HfSi<sub>3</sub>O<sub>8</sub> in C2, #5, uniaxial ε_[001] = +1.6%, ε<sub>⊥</sub> = 0 / WC / average electron effective mass: 0.76 m₀
ordered Ga<sub>0.5</sub>Al<sub>0.5</sub>N in R-3m, #166, pressure: 12 GPa / DFT-PBEsol / average electron effective mass: 0.34 m₀
Rb<sub>2</sub>SnF<sub>6</sub> (rubidium hexafluorostannate) in P-3m1, #164 / SCAN / average electron effective mass: 0.70 m₀
calcium titanium oxide CaTi<sub>2</sub>O<sub>5</sub> in Pmmn, #59 / DFT-PBE (remark: doubtful) / average electron effective mass: 1.26 m₀
yttrium scandium indium nitride Y<sub>3</sub>Sc<sub>2</sub>InN<sub>6</sub> in Cm, #8, (010)-plane biaxial strain: -1.5% / DFT (LDA) / average electron effective mass: 0.33 m₀
MgAl2HfO6 in P4/mmm / LAK (remark: doubtful) / average electron effective mass: 0.73 m₀
ordered Y<sub>3</sub>Al<sub>0.5</sub>Ga<sub>0.5</sub>N<sub>4</sub> in C2/m, #12 / DFT (LDA) (remark: doubtful) / average electron effective mass: 0.27 m₀
GaPO<sub>4</sub> (gallium orthophosphate) in I-4, #82 / DFT (LDA) / average electron effective mass: 0.55 m₀